Cd4Te3S (Amm2); OFR2; V/N 33.3 Å³/atom
MgSn2Se3 (C2/m), Immm order; DFT (r2SCAN); V/N 25.3 Å³/atom
ordered AlP0.8Sb0.2 (R3m), +1.5% uniaxial strain parallel to [0001]; hybrid DFT (HSE06); calculated E_gap 0.50 eV
Au7Pb (Fm-3m); mBEEF (remark: doubtful); mean density of states in a window of roughly ±0.2 eV centred on EF 0.342 states/eV per atom
RhNi2Cu2Al5 (P4mm), +1% biaxial strain in the (001) plane, other dimensions held; r2SCAN+SOC; mean density of states in a window of roughly ±0.2 eV centred on EF 0.348 states/eV per atom; strain energy 2.755 meV per atom; mean in-plane stress σ∥ (positive = tensile) 3.379 GPa
Mn8Cr (I4/mmm), at the lattice parameters of V8Cr; MS1 (remark: doubtful); mean density of states in a window of roughly ±0.2 eV centred on EF 0.741 states/eV per atom; spin polarisation in the vicinity of the Fermi level 11.47 %; largest on-site spin moment 3.288 μ_B
B2 iron monosilicide, (111) biaxial strain, ε = +1%; DFT (LDA) (remark: doubtful: the k-mesh, or the interpolation on it, may be too coarse); mean density of states in a window of roughly ±0.2 eV centred on EF 0.345 states/eV per atom; avg. Fermi velocity vF 1.678 10⁵ m/s
SrZnSn (P-6m2); DFT-PBEsol; heat of formation -0.51 eV atom⁻¹